Relaxed structures from a DFT study of Ir(CH2CHCH2)(CO)3 adsorbed on Ir(111) precovered with 5.6 NH per nm²

They can include metastable forms and reference structures, such as a clean host or a free molecule. Learned potentials proposed many of the starting structures, and made any amorphous part.

A slab (C6H14Ir151N9O3), relaxed in rev-vdW-DF2 with the first 100 atoms held:
183
Lattice="13.643 0 0 -6.8215 11.8152 0 0 0 32.5" pbc="T T F"
Ir 1.364 0.788 6
Ir 4.093 0.788 6
Ir 6.822 0.788 6
Ir 9.55 0.788 6
Ir 12.279 0.788 6
Ir 0 3.151 6
Ir 2.729 3.151 6
Ir 5.457 3.151 6
Ir 8.186 3.151 6
Ir 10.914 3.151 6
Ir -1.364 5.514 6
Ir 1.364 5.514 6
Ir 4.093 5.514 6
Ir 6.822 5.514 6
Ir 9.55 5.514 6
Ir -2.729 7.877 6
Ir 0 7.877 6
Ir 2.729 7.877 6
Ir 5.457 7.877 6
Ir 8.186 7.877 6
Ir -4.093 10.24 6
Ir -1.364 10.24 6
Ir 1.364 10.24 6
Ir 4.093 10.24 6
Ir 6.822 10.24 6
Ir 0 0 8.228
Ir 2.729 0 8.228
Ir 5.457 0 8.228
Ir 8.186 0 8.228
Ir 10.914 0 8.228
Ir -1.364 2.363 8.228
Ir 1.364 2.363 8.228
Ir 4.093 2.363 8.228
Ir 6.822 2.363 8.228
Ir 9.55 2.363 8.228
Ir -2.729 4.726 8.228
Ir 0 4.726 8.228
Ir 2.729 4.726 8.228
Ir 5.457 4.726 8.228
Ir 8.186 4.726 8.228
Ir -4.093 7.089 8.228
Ir -1.364 7.089 8.228
Ir 1.364 7.089 8.228
Ir 4.093 7.089 8.228
Ir 6.822 7.089 8.228
Ir -5.457 9.452 8.228
Ir -2.729 9.452 8.228
Ir 0 9.452 8.228
Ir 2.729 9.452 8.228
Ir 5.457 9.452 8.228
Ir 0 1.575 10.456
Ir 2.729 1.575 10.456
Ir 5.457 1.575 10.456
Ir 8.186 1.575 10.456
Ir 10.914 1.575 10.456
Ir -1.364 3.938 10.456
Ir 1.364 3.938 10.456
Ir 4.093 3.938 10.456
Ir 6.822 3.938 10.456
Ir 9.55 3.938 10.456
Ir -2.729 6.301 10.456
Ir 0 6.301 10.456
Ir 2.729 6.301 10.456
Ir 5.457 6.301 10.456
Ir 8.186 6.301 10.456
Ir -4.093 8.664 10.456
Ir -1.364 8.664 10.456
Ir 1.364 8.664 10.456
Ir 4.093 8.664 10.456
Ir 6.822 8.664 10.456
Ir -5.457 11.028 10.456
Ir -2.729 11.028 10.456
Ir 0 11.028 10.456
Ir 2.729 11.028 10.456
Ir 5.457 11.028 10.456
Ir 1.364 0.788 12.684
Ir 4.093 0.788 12.684
Ir 6.822 0.788 12.684
Ir 9.55 0.788 12.684
Ir 12.279 0.788 12.684
Ir 0 3.151 12.684
Ir 2.729 3.151 12.684
Ir 5.457 3.151 12.684
Ir 8.186 3.151 12.684
Ir 10.914 3.151 12.684
Ir -1.364 5.514 12.684
Ir 1.364 5.514 12.684
Ir 4.093 5.514 12.684
Ir 6.822 5.514 12.684
Ir 9.55 5.514 12.684
Ir -2.729 7.877 12.684
Ir 0 7.877 12.684
Ir 2.729 7.877 12.684
Ir 5.457 7.877 12.684
Ir 8.186 7.877 12.684
Ir -4.093 10.24 12.684
Ir -1.364 10.24 12.684
Ir 1.364 10.24 12.684
Ir 4.093 10.24 12.684
Ir 6.822 10.24 12.684
Ir 13.639 0 14.848
Ir 8.187 0.009 14.896
Ir 1.364 2.36 14.928
Ir 4.091 2.37 14.889
Ir 6.815 2.36 14.922
Ir 9.549 2.367 14.872
Ir 12.282 2.355 14.932
Ir -0.002 4.727 14.857
Ir 2.723 4.736 14.92
Ir 5.453 4.725 14.851
Ir 8.184 4.718 14.924
Ir 10.916 4.717 14.912
Ir -4.091 7.096 14.889
Ir -1.367 7.085 14.922
Ir 1.355 7.096 14.918
Ir 4.102 7.088 14.895
Ir 6.83 7.074 14.902
Ir -0.001 9.439 14.927
Ir -5.455 9.454 14.911
Ir -2.725 9.458 14.879
Ir 2.733 9.455 14.884
Ir 5.459 9.454 14.918
Ir -4.089 11.814 14.922
Ir -1.36 11.807 14.919
Ir 4.091 11.812 14.929
Ir -0.001 1.559 17.131
Ir 8.15 1.604 17.138
Ir 10.896 1.574 17.118
Ir -1.317 3.912 17.128
Ir 6.771 3.909 17.126
Ir 4.052 3.969 17.149
Ir -2.728 6.294 17.135
Ir -0.035 6.311 17.146
Ir 2.73 6.312 17.116
Ir 5.498 6.314 17.148
Ir -1.377 8.625 17.136
Ir 6.823 8.613 17.067
Ir -4.133 8.698 17.146
Ir -5.503 11.002 17.132
Ir 0.045 11.035 17.124
Ir 5.498 1.538 17.164
Ir 2.74 1.605 17.152
Ir 1.418 3.91 17.157
Ir 9.553 3.938 17.234
Ir 8.19 6.338 17.162
Ir 4.16 8.654 17.172
Ir -2.738 11.019 17.222
Ir 2.757 11.027 17.158
Ir 5.402 10.999 17.16
Ir 1.32 8.633 17.307
N 4.093 0.84 18.432
N 9.543 2.285 18.434
N 0.039 4.723 18.389
N 5.434 4.733 18.385
N 9.555 5.58 18.432
N 2.812 7.826 18.429
N -2.727 9.374 18.427
N 1.373 10.319 18.445
N 6.79 11.797 18.394
H 0.054 4.709 19.413
H 5.421 4.703 19.416
H 6.788 11.801 19.418
H 4.081 0.861 19.456
H 9.56 2.259 19.459
H 9.569 5.59 19.457
H 2.847 7.787 19.452
H -2.733 9.361 19.452
H 1.365 10.338 19.469
H 7.51 4.047 19.792
H 7.483 6.434 20.608
C 7.682 4.286 20.85
C 7.67 5.628 21.323
O 3.781 6.581 21.302
O 4.091 2.039 21.414
H 7.623 2.22 21.527
C 4.743 2.971 21.629
C 4.562 5.771 21.562
C 7.732 3.258 21.848
Ir 5.86 4.457 22.039
H 8.251 5.896 22.208
H 8.348 3.406 22.737
C 6.101 4.732 23.946
O 6.159 4.846 25.091

A slab (C6H14Ir151N9O3), relaxed in rev-vdW-DF2 with the first 100 atoms held:
183
Lattice="13.643 0 0 -6.8215 11.8152 0 0 0 32.5" pbc="T T F"
Ir 1.364 0.788 6
Ir 4.093 0.788 6
Ir 6.821 0.788 6
Ir 9.55 0.788 6
Ir 12.279 0.788 6
Ir 0 3.151 6
Ir 2.729 3.151 6
Ir 5.457 3.151 6
Ir 8.186 3.151 6
Ir 10.914 3.151 6
Ir -1.364 5.514 6
Ir 1.364 5.514 6
Ir 4.093 5.514 6
Ir 6.822 5.514 6
Ir 9.55 5.514 6
Ir -2.729 7.877 6
Ir 0 7.877 6
Ir 2.729 7.877 6
Ir 5.457 7.877 6
Ir 8.186 7.877 6
Ir -4.093 10.24 6
Ir -1.364 10.24 6
Ir 1.364 10.24 6
Ir 4.093 10.24 6
Ir 6.822 10.24 6
Ir 0 0 8.228
Ir 2.729 0 8.228
Ir 5.457 0 8.228
Ir 8.186 0 8.228
Ir 10.914 0 8.228
Ir -1.364 2.363 8.228
Ir 1.364 2.363 8.228
Ir 4.093 2.363 8.228
Ir 6.822 2.363 8.228
Ir 9.55 2.363 8.228
Ir -2.729 4.726 8.228
Ir 0 4.726 8.228
Ir 2.729 4.726 8.228
Ir 5.457 4.726 8.228
Ir 8.186 4.726 8.228
Ir -4.093 7.089 8.228
Ir -1.364 7.089 8.228
Ir 1.364 7.089 8.228
Ir 4.093 7.089 8.228
Ir 6.821 7.089 8.228
Ir -5.457 9.452 8.228
Ir -2.729 9.452 8.228
Ir 0 9.452 8.228
Ir 2.729 9.452 8.228
Ir 5.457 9.452 8.228
Ir 0 1.575 10.456
Ir 2.729 1.575 10.456
Ir 5.457 1.575 10.456
Ir 8.186 1.575 10.456
Ir 10.914 1.575 10.456
Ir -1.364 3.938 10.456
Ir 1.364 3.938 10.456
Ir 4.093 3.938 10.456
Ir 6.822 3.938 10.456
Ir 9.55 3.938 10.456
Ir -2.729 6.301 10.456
Ir 0 6.301 10.456
Ir 2.729 6.301 10.456
Ir 5.457 6.301 10.456
Ir 8.186 6.301 10.456
Ir -4.093 8.665 10.456
Ir -1.364 8.665 10.456
Ir 1.364 8.665 10.456
Ir 4.093 8.665 10.456
Ir 6.821 8.665 10.456
Ir -5.457 11.027 10.456
Ir -2.729 11.027 10.456
Ir 0 11.027 10.456
Ir 2.729 11.027 10.456
Ir 5.457 11.027 10.456
Ir 1.364 0.788 12.684
Ir 4.093 0.788 12.684
Ir 6.821 0.788 12.684
Ir 9.55 0.788 12.684
Ir 12.279 0.788 12.684
Ir 0 3.151 12.684
Ir 2.729 3.151 12.684
Ir 5.457 3.151 12.684
Ir 8.186 3.151 12.684
Ir 10.914 3.151 12.684
Ir -1.364 5.514 12.684
Ir 1.364 5.514 12.684
Ir 4.093 5.514 12.684
Ir 6.822 5.514 12.684
Ir 9.55 5.514 12.684
Ir -2.729 7.877 12.684
Ir 0 7.877 12.684
Ir 2.729 7.877 12.684
Ir 5.457 7.877 12.684
Ir 8.186 7.877 12.684
Ir -4.093 10.24 12.684
Ir -1.364 10.24 12.684
Ir 1.364 10.24 12.684
Ir 4.093 10.24 12.684
Ir 6.822 10.24 12.684
Ir 2.735 0.001 14.902
Ir 5.457 0.001 14.861
Ir 8.185 0.002 14.932
Ir 1.358 2.355 14.88
Ir 4.11 2.359 14.937
Ir 6.827 2.354 14.874
Ir 9.544 2.367 14.894
Ir 12.267 2.353 14.899
Ir -2.719 4.728 14.885
Ir 0.003 4.722 14.908
Ir 2.717 4.73 14.91
Ir 5.455 4.727 14.906
Ir 8.172 4.739 14.908
Ir -4.093 7.093 14.897
Ir -1.372 7.094 14.877
Ir 1.37 7.09 14.905
Ir 4.093 7.104 14.898
Ir 6.841 7.087 14.926
Ir -2.755 9.441 14.93
Ir 0.007 9.441 14.895
Ir 5.448 9.442 14.909
Ir 8.189 9.443 14.911
Ir 2.726 9.47 14.899
Ir 4.103 11.81 14.899
Ir 6.817 11.813 14.923
Ir 2.702 1.537 17.128
Ir -0.048 1.578 17.139
Ir 10.895 1.609 17.124
Ir -1.428 3.922 17.119
Ir 6.815 3.93 17.078
Ir 9.573 3.992 17.053
Ir -2.756 6.268 17.114
Ir -0.024 6.303 17.135
Ir 5.463 6.34 17.095
Ir -1.359 8.682 17.093
Ir 1.324 8.707 17.119
Ir -2.778 11.031 17.099
Ir -0.018 10.963 17.149
Ir -5.428 11.063 17.119
Ir 8.173 1.629 17.229
Ir 4.09 3.923 17.195
Ir 8.107 6.296 17.244
Ir 4.087 8.648 17.239
Ir 6.806 8.636 17.15
Ir 5.507 11.097 17.249
Ir 5.438 1.58 17.26
Ir 1.292 3.99 17.287
Ir 2.645 6.291 17.256
Ir 2.651 11.08 17.265
Ir -4.078 8.687 17.415
N -0.141 3.128 18.438
N 2.711 3.069 18.412
N 4.168 5.544 18.397
C -1.334 7.114 18.445
N 2.601 7.915 18.436
N 6.918 10.222 18.406
N 4.097 10.271 18.417
N -1.408 11.698 18.405
N 9.574 0.9 18.463
N 6.814 2.483 18.462
C 7.809 6.337 19.232
C -4.128 8.952 19.341
H 2.747 3.059 19.437
H 4.241 5.56 19.421
H 4.108 10.248 19.443
H 6.98 10.235 19.43
H -1.442 11.651 19.429
H 9.576 0.895 19.489
H 6.821 2.509 19.488
H -0.158 3.128 19.462
Ir -3.935 6.816 19.476
H 2.588 7.924 19.462
O -1.519 7.191 19.669
O 6.915 6.095 19.995
O -4.22 9.777 20.192
H 10.708 4.284 20.292
C 9.913 4.957 20.621
H 8.917 4.512 20.693
C -3.381 6.072 21.443
H -2.329 6.262 21.663
C 9.314 7.094 21.664
H 8.25 6.865 21.75
H -3.995 8.032 22.108

A slab (H9Ir150N9), relaxed in rev-vdW-DF2 with the first 100 atoms held:
168
Lattice="13.643 0 0 -6.8215 11.8152 0 0 0 32.5" pbc="T T F"
Ir 1.364 0.788 6
Ir 4.093 0.788 6
Ir 6.821 0.788 6
Ir 9.55 0.788 6
Ir 12.279 0.788 6
Ir 0 3.151 6
Ir 2.729 3.151 6
Ir 5.457 3.151 6
Ir 8.186 3.151 6
Ir 10.914 3.151 6
Ir -1.364 5.514 6
Ir 1.364 5.514 6
Ir 4.093 5.514 6
Ir 6.822 5.514 6
Ir 9.55 5.514 6
Ir -2.729 7.877 6
Ir 0 7.877 6
Ir 2.729 7.877 6
Ir 5.457 7.877 6
Ir 8.186 7.877 6
Ir -4.093 10.24 6
Ir -1.364 10.24 6
Ir 1.364 10.24 6
Ir 4.093 10.24 6
Ir 6.822 10.24 6
Ir 0 0 8.228
Ir 2.729 0 8.228
Ir 5.457 0 8.228
Ir 8.186 0 8.228
Ir 10.914 0 8.228
Ir -1.364 2.363 8.228
Ir 1.364 2.363 8.228
Ir 4.093 2.363 8.228
Ir 6.822 2.363 8.228
Ir 9.55 2.363 8.228
Ir -2.729 4.726 8.228
Ir 0 4.726 8.228
Ir 2.729 4.726 8.228
Ir 5.457 4.726 8.228
Ir 8.186 4.726 8.228
Ir -4.093 7.089 8.228
Ir -1.364 7.089 8.228
Ir 1.364 7.089 8.228
Ir 4.093 7.089 8.228
Ir 6.821 7.089 8.228
Ir -5.457 9.452 8.228
Ir -2.729 9.452 8.228
Ir 0 9.452 8.228
Ir 2.729 9.452 8.228
Ir 5.457 9.452 8.228
Ir 0 1.575 10.456
Ir 2.729 1.575 10.456
Ir 5.457 1.575 10.456
Ir 8.186 1.575 10.456
Ir 10.914 1.575 10.456
Ir -1.364 3.938 10.456
Ir 1.364 3.938 10.456
Ir 4.093 3.938 10.456
Ir 6.822 3.938 10.456
Ir 9.55 3.938 10.456
Ir -2.729 6.301 10.456
Ir 0 6.301 10.456
Ir 2.729 6.301 10.456
Ir 5.457 6.301 10.456
Ir 8.186 6.301 10.456
Ir -4.093 8.665 10.456
Ir -1.364 8.665 10.456
Ir 1.364 8.665 10.456
Ir 4.093 8.665 10.456
Ir 6.821 8.665 10.456
Ir -5.457 11.027 10.456
Ir -2.729 11.027 10.456
Ir 0 11.027 10.456
Ir 2.729 11.027 10.456
Ir 5.457 11.027 10.456
Ir 1.364 0.788 12.684
Ir 4.093 0.788 12.684
Ir 6.821 0.788 12.684
Ir 9.55 0.788 12.684
Ir 12.279 0.788 12.684
Ir 0 3.151 12.684
Ir 2.729 3.151 12.684
Ir 5.457 3.151 12.684
Ir 8.186 3.151 12.684
Ir 10.914 3.151 12.684
Ir -1.364 5.514 12.684
Ir 1.364 5.514 12.684
Ir 4.093 5.514 12.684
Ir 6.822 5.514 12.684
Ir 9.55 5.514 12.684
Ir -2.729 7.877 12.684
Ir 0 7.877 12.684
Ir 2.729 7.877 12.684
Ir 5.457 7.877 12.684
Ir 8.186 7.877 12.684
Ir -4.093 10.24 12.684
Ir -1.364 10.24 12.684
Ir 1.364 10.24 12.684
Ir 4.093 10.24 12.684
Ir 6.822 10.24 12.684
Ir 2.736 0.009 14.912
Ir 5.46 0.007 14.872
Ir 8.19 0 14.934
Ir 13.638 0 14.928
Ir 1.357 2.357 14.885
Ir 4.111 2.36 14.938
Ir 6.827 2.357 14.886
Ir 9.548 2.358 14.892
Ir 12.271 2.354 14.908
Ir -2.72 4.719 14.883
Ir 0.015 4.715 14.912
Ir 2.725 4.727 14.913
Ir 5.453 4.725 14.918
Ir 8.173 4.725 14.895
Ir -1.36 7.087 14.878
Ir 1.377 7.086 14.91
Ir 4.092 7.099 14.914
Ir 6.811 7.097 14.899
Ir 9.543 7.092 14.884
Ir 0.006 9.447 14.907
Ir 5.449 9.446 14.913
Ir -2.73 9.465 14.894
Ir 2.727 9.468 14.911
Ir 8.178 9.457 14.886
Ir 4.104 11.812 14.905
Ir 2.708 1.532 17.135
Ir -0.052 1.578 17.147
Ir 10.9 1.618 17.13
Ir -1.437 3.971 17.147
Ir 6.849 3.967 17.112
Ir 9.578 4.027 17.059
Ir -2.737 6.302 17.062
Ir -0.051 6.317 17.071
Ir 8.177 6.32 17.063
Ir -4.047 8.629 17.073
Ir -1.376 8.623 17.063
Ir 1.28 8.681 17.149
Ir -2.797 10.986 17.128
Ir -0.013 10.954 17.144
Ir -5.419 11.059 17.131
Ir 5.445 1.58 17.243
Ir 8.184 1.622 17.214
Ir 4.096 3.918 17.186
Ir 2.656 6.294 17.236
Ir 5.535 6.346 17.151
Ir 4.099 8.644 17.245
Ir 6.861 8.597 17.176
Ir 1.294 3.995 17.285
Ir 2.663 11.066 17.266
Ir 5.522 11.08 17.25
N 6.823 2.477 18.448
N -0.143 3.14 18.432
N 2.714 3.074 18.415
N 4.176 5.544 18.386
N 2.598 7.906 18.434
N 6.949 10.187 18.408
N 4.108 10.266 18.424
N -1.406 11.695 18.386
N 9.577 0.895 18.46
H 2.75 3.069 19.44
H 4.172 5.536 19.412
H 4.111 10.249 19.45
H 6.971 10.192 19.432
H -1.419 11.658 19.41
H 9.576 0.904 19.485
H 6.848 2.486 19.473
H -0.164 3.143 19.456
H 2.597 7.901 19.46
